Simulation summary

Q: What does RPBE//r2SCAN+rVV10 give for the reaction SiH2* → SiH* + H* (decomposition of an adsorbed fragment; the group's H moves to a surface Ge atom that is bonded to its site) bridging neighbouring atoms of two dimers in one row (Si and Si) on otherwise clean Si0.5Ge0.5(001)-(2×1) coherently strained to Si (−2.0% strain) (A = 2.36 nm² per surface cell) (remark: r2SCAN+rVV10 missed its lab check on barriers; one random arrangement of the alloy; the reference surface relaxed to a lower form)?
A: The barrier height is 1.17 eV and the reverse barrier is 0.61 eV.

Task: estimate the HSE06 result for polar orthorhombic (Pca21) ZrO2 with Fe on 12.5% of the cation sites and compensating vacancies on 3.12% of the O sites (stress-free, one quasi-random Zr28Fe4O62 cell) (remark: not checked against measurements; the polar phase is strongly distorted).
Answer: Hill average of the bulk modulus, KH 179 GPa and modulus of rigidity (Hill average) 81 GPa

Q: What does detailed balance with unit sticking on r2SCAN+rVV10//rev-vdW-DF2 give for CH3CHCH2 adsorbed on Hf/N-terminated HfN(100) (remark: the same calculation in rev-vdW-DF2 missed its lab check on binding energies; the program warned about an electronic state)?
A: The lg(k_des/s⁻¹) at T = 200 °C is 2.2, the lg(k_des/s⁻¹) at T = 300 °C is 4.8 and the lg(k_des/s⁻¹) at T = 400 °C is 6.6.

Q: What does HSE06 ΔSCF on r2SCAN geometries give for an In atom (with a share of the trapped electrons; neighbours O at 2.14, 2.28, 2.29, 2.37 and 2.50 Å; nearest metal Zn at 2.75 Å; 2.65 Å from the defect) at interstitial H (charge -1; as a hydroxyl; nearest metals Zn at 2.4 Å, Ga at 2.4 Å, Ga at 2.5 Å, In at 2.7 Å and Zn at 2.7 Å) in amorphous InGaZnO4 (cooled at 270 K/ps) (remark: not checked against measurements; a learned potential made the glass; the structure isn't a minimum in HSE06; it may ionize in a larger cell; metals trap two of the electrons, and in HSE06 such forms are almost never as stable as charge +1; without the cell's charged background, about 0.2 eV higher per unit of positive charge)?
A: The In 3d BE shift vs. mean In BE of the defect-free film is -1.08 eV.

Task: estimate the r2SCAN+rVV10 result for Yb in place of Al at the 180° domain wall on (21-30) in wurtzite AlN (an IDB* with a kink every 2½ cells, whose step moves those kinks, charge 0, one defect per 82 Å² of wall) (remark: not checked against measurements).
Answer: defect-to-DW binding energy (positive means attraction) 0.045 eV and magnitude of ΔE between the domains on either side of the wall 0.000 eV

Q: What does ωB97M-V//ωB97X-D3(BJ) give for the gas-phase dissociation GaMe2 → GaMe + CH3 (remark: not checked against measurements)?
A: The ΔE_diss(0 K) is 1.37 eV.

Q: What does r²SCAN give for wurtzite AlN with Y on 8.33% of the cation sites ((0001) film at +1% biaxial strain, one quasi-random Al44Y4N48 cell, single domain) (remark: not checked against measurements)?
A: The piezoelectric coefficient e33 is 1.85 C m⁻², the piezoelectric coefficient e31 is -0.58 C m⁻², the piezoelectric coefficient e15 is -0.25 C m⁻² and the clamped-film piezoelectric coefficient e31,f is -1.24 C m⁻².

Task: estimate the r²SCAN result for O interstitial in a metal–insulator–metal stack of amorphous SiO2 with Pt(111) electrodes (separation of 1.0 Å from the electrode's top atomic plane facing interface 2, areal concentration 9.9×10¹³ cm⁻²) (remark: one site in one model; only its sign was checked against measurements).
Answer: electron barrier shift (positive for an increase in effective work function) 0.11 eV

Q: What does ωB97X-D3(BJ) give for gaseous InCl3(thf)⁻ (doublet, in loosely held pieces, anion of: trichloro(tetrahydrofuran)indium)?
A: The Hirshfeld charge on In is 0.27 e, the Hirshfeld q_min(Cl) is -0.41 e, the highest net charge on an individual chlorine atom from Hirshfeld population analysis is -0.36 e, the Hirshfeld spin population on the In atom is 0.68, the lowest Hirshfeld spin population on a single Cl atom is 0.10 and the highest Cl Hirshfeld spin population is 0.11.

Q: What does r²SCAN give for substitutional Sc in diamond (carbon)?
A: The number of unpaired electrons in the +2 charge state is 1, the number of unpaired electrons in the +1 charge state is 0.0, the number of unpaired electrons in the 0 charge state is 1, the number of unpaired electrons in the -1 charge state is 0.0, the Sc local moment for q = +2 (PAW sphere) is 0.25 μB and the Sc local moment for q = 0 (PAW sphere) is 0.25 μB.

Task: estimate the LDA result for B3 (zinc blende) AlN substitutionally doped with 4.17 cation% Ca and 4.17 anion% O (no applied stress, one SQS realization with cell contents Al46Ca2N46O2) (remark: not checked against measurements).
Answer: total energy relative to the wurtzite structure 53.0 meV per formula unit

Q: What does PBEsol give for Mo (molybdenum) [Im-3m, no. 229] (stretched along [100] with all other stress components relaxed to a constant 2 GPa hydrostatic tension, stress and strain in excess of their hydrostatic values)?
A: The true axial stress σt under 12.5% tensile strain is 29.5 GPa, the true axial stress σt under 13.8% tensile strain is 28.9 GPa and the true axial stress σt under 15% tensile strain is 27.6 GPa.

Task: estimate the harmonic transition-state theory on RPBE//rev-vdW-DF2 result for the step RuH* + H* ⟶ H2* + Ru* on the Ru(0001) slab.
Answer: log10 k_fwd (s⁻¹ per site, unit coverages) at 200 °C 7.9, log10 k_fwd (s⁻¹ per site, unit coverages) at 300 °C 9.0, log10 k_fwd (s⁻¹ per site, unit coverages) at 400 °C 9.8 and log10 of the backward rate constant in site⁻¹ s⁻¹ at 300 °C and unit coverages 12.5

Q: What does RPBE//r2SCAN+rVV10 give for the etch step (*Si)2SiCl2 + H2O(g) → (*Si)SiCl2(OH) + *SiH (H2O breaking the Si-Si back bond; once the site has reacted with 1 Cl2) on dimerized Si(100)-(2×1) with one terminal Si-Cl bond per dimer atom (simulation cell of 1.18 nm²) (remark: not checked against measurements; includes the strain of a crowded layer)?
A: The ΔE_ads prior to reaction (< 0 when bound) is 0.09 eV and the reaction energy from separated reactants to product is -0.90 eV.

Q: What does rev-vdW-DF2 give for the band of the antisymmetric Si-Cl stretch of Cl bonded to Si (mixed with the skeletal bend at Si bonded to C, two Cl and O; one mode per cell) at the reacting site after the step O-H* + Si(nPr)Cl3 → O-Si(nPr)Cl2* + HCl on low-cristobalite SiO2(101) (single-silanol coverage: 4.9 nm⁻²) (in-plane cell area of 1.6 nm²) (remark: the product may have lower forms)?
A: The ⟨d⟩ of the stretching bonds is 2.070 Å.

Task: estimate the ωB97M-V/SMD//B3LYP-D4 with no outer waters result for the aqueous conversion of [TiOCl2(OH)(H2O)2]⁻ (distorted octahedral, singlet) to [TiOCl2(OH)]⁻ (tetrahedral, singlet) (liquid water as the balancing species) (remark: not checked against measurements).
Answer: standard Gibbs energy change (ΔG°, 25 °C) -8.7 kJ/mol

Q: What does r2SCAN+rVV10 give for Sn (single atom) / free-standing pristine 1L 1H-WSe2 (relaxed adsorption geometry)?
A: The atoms-in-molecules (AIM) charge on Sn is 0.17 e, the m_Hirshfeld(Sn) is 1.46 μB, the total magnetisation is 2 μB and the nearest-neighbor Sn–Se distance is 2.70 Å.

Q: What does RPBE//rev-vdW-DF2 give for the dissociation of adsorbed TaI into adsorbed Ta and I on Si-terminated TaSi2(10-12) (remark: this method puts whole depositions too far uphill; the surface itself rearranges)?
A: The reaction energy with each species adsorbed separately is 1.36 eV.

Task: estimate the transition-state theory on r2SCAN+rVV10 result for tetrakis(tert-butoxo)hafnium adsorbed on a full inhibitor layer of pyridine (bound by pyridine → C5H4N* + ½ H2; 4.7 per nm²) on bare W(110) (1.48 nm² cell) (remark: not checked against measurements; with estimated vibrations).
Answer: Arrhenius desorption activation energy of the intact molecule at 250 °C 0.83 eV, lg(A/s⁻¹) for desorption of the undissociated molecule, T = 250 °C 20.8, base-10 logarithm of the rate constant for desorption of the intact molecule in s⁻¹ at 150 °C 10.9 and base-10 logarithm of the rate constant for desorption of the intact molecule in s⁻¹ at 250 °C 12.9

Q: What does B3LYP-D4/C-PCM give for the second transition state in the aqueous cleavage of the Si-C bond of Si(OH)3-CH2SiH3 (a cluster model of SiC or SiCO) by F⁻ (6 further explicit waters, etchant at 1 mol/L, associative path; at this point: Si-C breaks and H transfer)?
A: The Si–C(leaving group) distance is 2.772 Å and the magnitude of the imaginary vibrational frequency is 374 cm-1.

Q: What does PBEsol give for Sc2MgGa2 [P4/mbm] (r2SCAN structure)?
A: The a-axis ρ₀λ figure of merit in the constant-mean-free-path approximation is 20.4 ×10⁻¹⁶ Ω m², the ρ₀λ product along c (constant mean free path approximation) is 11.8 ×10⁻¹⁶ Ω m² and the ρλ product (constant mean free path, from the direction-averaged conductivity) is 16.4 ×10⁻¹⁶ Ω m².

Task: estimate the r2SCAN+rVV10//rev-vdW-DF2 result for AlH2(CH3) adsorbed on Al-terminated γ-TiAl(110) (remark: the same calculation in rev-vdW-DF2 missed its lab check; the slab's lower magnetic state isn't used).
Answer: chemisorption or physisorption energy (negative if bound) -2.29 eV and ΔEf (vs. Al(s), CH4(g), H2(g)) -0.54 eV

Task: estimate the r2SCAN+rVV10 result for SiMe2(NMe2)2 adsorbed on 4H-SiC(0001), with one OH on each top Si atom (molecular adsorption, coverage 1.02 nm⁻²) (remark: an idealized termination).
Answer: total Bader charge summed over the adsorbate atoms, net of nuclear charge 0.05 e and vacuum level shift upon adsorption -0.46 eV

Q: What does PBE0-D3(BJ) on r2SCAN+rVV10 geometries give for one CH4 molecule in organosilicate glass (SiCOH) with one methyl group to each Si (modelled as Si22C22O33H66) (at one cell's bottleneck, centred 1.67 Å from the nearest atom of the undisturbed glass, closest contact H to H 2.10 Å) (remark: not checked against measurements; the glass is a bond-switching model)?
A: The activation energy of permeability (peak of the lowest-barrier path across the glass, gas-phase reference) is 0.26 eV and the diffusion energy barrier ΔE_diff (top of the easiest pathway through the glass, with the lowest-energy site as zero) is 0.48 eV.

Task: estimate the r2SCAN+rVV10 result for AlMe3 adsorbed on AlN(0001), with NH2 on three in four of the top Al atoms and NH3 on the rest (molecular adsorption, coverage 1.00 nm⁻²) (remark: not checked against measurements; the slab has an unscreened polarization field; counts from the monomer, though the vapour can be largely dimers).
Answer: E_slab+ads − E_slab − E_ads,free -1.17 eV

Q: What does DD-PBE0 on HSE06 geometries give for an interstitial N atom in zincite (zinc oxide) (charge +2, spin 1/2, about Cs symmetry, nucleus: O with 4 Zn at 1.93 to 1.98 Å, 4.17 Å from the atom with the most spin, mean of 2 alike) (remark: this charge is never the stable one)?
A: The isotropic ¹⁷O hyperfine constant A_iso is -2.49 MHz, the anisotropic ¹⁷O hyperfine coupling constant b (A∥ = a + 2b) is -0.76 MHz and the local spin population from Voronoi analysis is 0.004 electrons.

Q: What does r2SCAN-D4//ωB97X-D3(BJ) give for the gas-phase electron-impact dissociative ionization CFBrI + e⁻ → F⁺ + CBrI + 2e⁻ (remark: not checked against measurements)?
A: The thermochemical onset at 0 K is 21.97 eV.

Q: What does r²SCAN give for an additional aluminum atom in the amorphous LaAlO3 matrix (Fermi level in the centre of the gap) (remark: not checked against measurements; a learned potential made the glass)?
A: The equilibrium charge state is 3 e.

Task: estimate the PBEsol + Landauer transport result for C_i at the asymmetric Σ17 61.9° (1 -5 5)/(-7 -1 1) GB in fluorite CoSi2 (number 76 of 107 candidate sites, most stable first, ranked by a machine-learned force field, solute areal density 0.99 nm⁻²) (remark: the same calculation in r2SCAN missed its lab check on pure metals' clean boundaries; may depend on the cell's size; may not be converged).
Answer: solute-induced increase in specific grain boundary resistance 0.080 fΩ m², ASR (area-specific resistance) 2.94 fΩ m², mean electron reflection probability for incidence from the (1 -5 5) grain 70.3 %, mean electron reflection probability for incidence from the (-7 -1 1) grain 70.1 % and area-normalised Landauer conductance, G/A 0.2392 ×10¹⁵ S/m²

Task: estimate the scalar-relativistic r2SCAN result for an isolated pair of neutral He and Ag atoms (lowest electronic state found, spin-unrestricted).
Answer: ⟨S²⟩ value at R = 1.3 Å 0.75, ⟨S²⟩ value at R = 1.4 Å 0.75, ⟨S²⟩ value at R = 1.5 Å 0.75, ⟨S²⟩ value at R = 1.6 Å 0.75, ⟨S²⟩ value at R = 1.8 Å 0.75 and ⟨S²⟩ value at R = 2 Å 0.75

Task: estimate the ωB97M-V/SMD//B3LYP-D4 with no outer waters result for the reaction [MoO2(OH)2(H2O)] + C6H6O3 ⇌ [MoO2(C6H5O3)(OH)(H2O)] + H2O in aqueous solution (ligand, in any protonation state: maltolate) (remark: not checked against measurements, and ωB97M-V/SMD's mean absolute error on binding constants is 8.1 log units).
Answer: common logarithm of the reaction equilibrium constant at 25 °C 5.7 and ΔrG° at 25 °C -32.5 kJ/mol

Q: What does HSE06 give for a self-trapped-hole peroxide center with net charge +2 in amorphous In-Ga mixed oxide ([In]:[Ga] = 3:1) (in a few-Å radius around a VBM O site, initial first shell: 3 In at 2.03, 2.05, 2.21 Å, εF at the CBM, w.r.t. the pristine host film) (remark: a learned potential made the glass; not checked against measurements, and a related check on crystals missed; one site in one model)?
A: The formation energy in charge state +2 is 2.36 eV.